DFT results

Within PET-OMat-S (machine-learned potential), a Cd3SnSe4(100) slab (No. 121) (9.4 Å film) is found to have a surface energy of 0.5 J/m2.
Within r2SCAN-L, a neutral Co vacancy in SrLaCoH6 (F-43m) (36-atom cell, from the pure elements) (remark: doubtful: it includes the strain energy of another functional's geometry) is found to have a defect formation energy of 1.0 eV.
Within GGA-PBEsol, Zn4SSe2Te (Amm2) is found to have a density of 5.256 g/cm³, a mean distance to the nearest neighbour of 2.404 Å, a lattice constant a of 4.016 Å, a lattice constant b of 8.032 Å, a lattice constant c of 11.34 Å and a mean distance from Zn to its 4 nearest neighbours of 2.461 Å.
Au substituting for Pd in Rh7Pd (Fm-3m) (1 in 4) was studied in OFR2 (remark: doubtful: it includes the strain energy of another functional's geometry), where its substitution energy equals 0.5 eV.
Within vdW-DF-cx, S on the O site in ilmenite-type lithium niobate (No. 148) (1 in 24) is found to have a computed widest gap near the Fermi level of 2.784 eV and a computed gap between filled and empty levels of 2.784 eV. In the lab, undoped LiNbO3 (R3c) shows a band gap of 4.0 eV (approximate).
Within mBEEF, a neutral C interstitial in Sc2ZrNiCu2Al3 (Amm2) (36-atom cell) is found to have a density of states within about 0.4 eV of the Fermi level of 0.585 states/eV per atom.
Within mBEEF, a Mg2Ga2Al3(100) slab (No. 12) (9.5 Å film) is found to have a density of states within about 0.2 eV of the Fermi level of 0.262 states/eV per atom.
The (001) surface of KCl3 (P-1) (7.6 Å film) was studied in r²SCAN, where its ionization energy equals 7.4 eV.
A neutral Cd vacancy (site 3 of 5) in Cd5Zn3S7Se (P3m1) (48-atom cell, from the pure elements) was studied in r²SCAN, where its defect formation energy equals 4.3 eV.
The (100) surface of Co2B (I4/mcm) (7.4 Å film) was studied in HISS, where its computed band gap equals 0.0 eV. Experimentally, bulk Co2B (I4/mcm) has a band gap of 0 eV (a metal, no gap).
ordered Ba2VSe2.5S1.5 (No. 1) was studied in PET-OMat-S (machine-learned potential), where its energy of formation equals -1.5 eV/atom.
Within r²SCAN, manganese thiochromite (No. 2) is found to have a computed widest gap near the Fermi level of 0.693 eV and a computed gap between filled and empty levels of 0.693 eV.